Simulation summary

Formula, Symmetry, Method, Result
Ti₂Lu₂O₇, "P2₁, no. 4", r2SCAN, elastic constant C11 344 GPa; elastic constant C12 137 GPa; elastic constant C13 122 GPa; elastic constant C22 324 GPa; elastic constant C23 109 GPa; elastic constant C33 261 GPa
CaZnSiO₄·H₂O, "Cc, no. 9", r2SCAN, elastic constant C11 150 GPa; elastic constant C12 62.0 GPa; elastic constant C13 66.7 GPa; elastic constant C22 132 GPa; elastic constant C23 76.7 GPa; elastic constant C33 191 GPa
TiMg₃SrN₄, "Cm, no. 8", r2SCAN, elastic constant C11 193 GPa; elastic constant C12 79.6 GPa; elastic constant C13 78.8 GPa; elastic constant C22 221 GPa; elastic constant C23 61.3 GPa; elastic constant C33 179 GPa
NiHfGe, "F4̄3m, no. 216", r2SCAN, elastic constant C11 275 GPa; elastic constant C12 98.4 GPa; elastic constant C44 96.3 GPa
CdCu₂SiTe₂S₂, "C2, no. 5", r2SCAN, elastic constant C11 98.3 GPa; elastic constant C12 53.3 GPa; elastic constant C13 41.5 GPa; elastic constant C22 89.7 GPa; elastic constant C23 55.7 GPa; elastic constant C33 98.0 GPa
AlAgTeSe, "Cc, no. 9", r2SCAN+rVV10 and r2SCAN, elastic constant C44 23.4 GPa; elastic constant C55 22.2 GPa; elastic constant C66 12.4 GPa; elastic constant C15 -1.6 GPa; elastic constant C25 1.9 GPa; elastic constant C35 -0.4 GPa
MoBa₂O₅, "Pna2₁, no. 33", r2SCAN, elastic constant C11 96.1 GPa; elastic constant C12 60.2 GPa; elastic constant C13 20.0 GPa; elastic constant C22 157 GPa; elastic constant C23 62.0 GPa; elastic constant C33 118 GPa
WAg₃O₃F₃, "R3, no. 146", r2SCAN, elastic constant C15 -2.9 GPa
Cr₂MoSi₆, "C222, no. 21", r2SCAN, elastic constant C11 434 GPa; elastic constant C12 75.5 GPa; elastic constant C13 115 GPa; elastic constant C22 444 GPa; elastic constant C23 119 GPa; elastic constant C33 450 GPa
gaudefroyite (Ca₄Mn₃O₁₅B₃C), -, r2SCAN+U and HSE06, elastic constant C11 198 GPa; elastic constant C12 78.4 GPa; elastic constant C13 68.5 GPa; elastic constant C33 197 GPa; elastic constant C44 66.8 GPa
SrTeSe₂, "Pm, no. 6", r2SCAN+rVV10 and r2SCAN, elastic constant C46 0.1 GPa
hexagonal InTbO₃, "P6₃cm, no. 185", r2SCAN, elastic constant C11 231 GPa; elastic constant C12 120 GPa; elastic constant C13 118 GPa; elastic constant C33 274 GPa; elastic constant C44 71.4 GPa
MgSnN2, Pna21, r2SCAN, elastic constant C44 65.4 GPa; elastic constant C55 60.8 GPa; elastic constant C66 68.9 GPa
Y₇GdO₁₂, "I2₁2₁2₁, no. 24", r2SCAN and HSE06, elastic constant C11 220 GPa; elastic constant C12 112 GPa; elastic constant C13 112 GPa; elastic constant C22 220 GPa; elastic constant C23 112 GPa; elastic constant C33 222 GPa
Fe₃V₂Ge₂, "R3m, no. 160", r2SCAN, elastic constant C11 400 GPa; elastic constant C12 151 GPa; elastic constant C13 136 GPa; elastic constant C33 395 GPa; elastic constant C44 113 GPa; elastic constant C14 2.5 GPa
FeLiP₂O₇, "P2₁, no. 4", r2SCAN+U and HSE06, elastic constant C46 -9.2 GPa
Ag₂Sr₂TeSeF₂, "P4mm, no. 99", r2SCAN, elastic constant C11 103 GPa; elastic constant C12 30.6 GPa; elastic constant C13 42.2 GPa; elastic constant C33 67.1 GPa; elastic constant C44 29.9 GPa; elastic constant C66 22.7 GPa
MgMnCr4Se8, F-43m, r2SCAN and HSE06, elastic constant C11 99.9 GPa; elastic constant C12 60.1 GPa; elastic constant C44 37.6 GPa
Ca2VO3(AsO4), Cm, r2SCAN, elastic constant C44 50.0 GPa; elastic constant C55 48.8 GPa; elastic constant C66 33.9 GPa; elastic constant C15 -11.2 GPa; elastic constant C25 23.9 GPa; elastic constant C35 7.5 GPa
Ta₂FeS₆, "Cm, no. 8", r2SCAN+rVV10 and r2SCAN, elastic constant C11 187 GPa; elastic constant C12 65.3 GPa; elastic constant C13 12.2 GPa; elastic constant C22 187 GPa; elastic constant C23 10.9 GPa; elastic constant C33 44.2 GPa
SnHfSi₂O₇, "C2, no. 5", r2SCAN, elastic constant C46 24.6 GPa
CuCd2InS4, I-42m, r2SCAN, elastic constant C11 80.7 GPa; elastic constant C12 57.8 GPa; elastic constant C13 58.9 GPa; elastic constant C33 85.9 GPa; elastic constant C44 30.7 GPa; elastic constant C66 31.9 GPa
AgMgP, "F4̄3m, no. 216", r2SCAN, elastic constant C11 116 GPa; elastic constant C12 54.8 GPa; elastic constant C44 37.3 GPa
Zr3Ni4Sb2As2, I-42m, r2SCAN, elastic constant C11 223 GPa; elastic constant C12 69.2 GPa; elastic constant C13 77.0 GPa; elastic constant C33 207 GPa; elastic constant C44 63.7 GPa; elastic constant C66 67.1 GPa